Computed values

CsAlThSe4 (P21/m); r2SCAN+rVV10; mean Bader charge on cesium atoms 0.82 e; mean Bader charge on aluminum atoms 2.23 e; mean Bader charge on thorium atoms 2.27 e; mean Bader charge on selenium atoms -1.33 e
RbCd2F6 (P-31m); r2SCAN meta-GGA; mean Bader charge on rubidium atoms 0.94 e; mean Bader charge on cadmium atoms 1.58 e; mean Bader charge on fluorine atoms -0.68 e
C$_{26}$H$_{20}$N$_{4}$O$_{18}$Tb$_{2}$ (P$\bar{1}$); r2SCAN+rVV10; mean Bader charge on nitrogen atoms -0.72 e; mean Bader charge on hydrogen atoms 0.24 e; mean Bader charge on terbium atoms 2.33 e; mean Bader charge on carbon atoms 0.55 e; mean Bader charge on oxygen atoms -1.15 e
HfZrCTe (P$\bar{6}$m2); r2SCAN meta-GGA; mean Bader charge on hafnium atoms 1.75 e; mean Bader charge on zirconium atoms 1.66 e; mean Bader charge on carbon atoms -2.25 e; mean Bader charge on tellurium atoms -1.16 e
Y$_{2}$Al$_{3}$ (Fdd2); r2SCAN meta-GGA; mean Bader charge on yttrium atoms 1.46 e; mean Bader charge on aluminum atoms -0.97 e
rhodium diselenide (Pnma); r2SCAN meta-GGA; mean Bader charge on rhodium atoms 0.30 e; mean Bader charge on selenium atoms -0.15 e
YMg6Al (Amm2); r2SCAN meta-GGA; mean Bader charge on aluminum atoms -3.09 e
Ba$_{6}$IrPdAg$_{2}$ (R3); r2SCAN meta-GGA; mean Bader charge on barium atoms 1.04 e; mean Bader charge on iridium atoms -2.00 e; mean Bader charge on palladium atoms -1.57 e; mean Bader charge on silver atoms -1.34 e